Computed values

At the r²SCAN level, a Ga vacancy near the interface of pseudomorphic Al0.5Ga0.5N on GaN(0001) (1.6 Å into the Al0.5Ga0.5N from interface 1, the Ga face, (0001), of GaN against Al0.5Ga0.5N, at a site bonded to 4 N) (remark: one site in one model; shallow levels aren't counted) shows a stable charge state at the VBM of GaN of 0.00 e and a lowest-energy charge state with the Fermi level at the GaN CBM of -3 e. According to TASK, the V_GaH_2 complex near the Al2O3/GaN(0001) interface (0.8 Å into the GaN from interface 1, the Ga face, (0001), of GaN against Al2O3) (remark: one site in one model; shallow levels aren't counted; includes a wider rearrangement of the stack) has a stable charge state at the VBM of GaN of 5 e and a lowest-energy charge state with the Fermi level at the GaN CBM of -1 e.